First-principles data

- Ca3InO (P63/mmc), (11-20) surface, 13.7 Å film: r2SCAN density of electronic states g(E) within roughly 0.2 eV on either side of the Fermi level 0.626 states/eV per atom